Computed values

trigonal Y2Cu2GeSn [#156]; PET-OMAD-S (machine-learned potential); bulk elastic modulus: 88 GPa
hexagonal Zr4AuInN2 [#187]; MACE-MPA-0 (machine-learned potential); bulk elastic modulus: 148 GPa
rhombohedral NaGaIn2Cl6 [#148]; DFT-PBEsol; bulk elastic modulus: 19 GPa
orthorhombic SrYCuS3 [#63]; PET-OMat-S (machine-learned potential); bulk elastic modulus: 56 GPa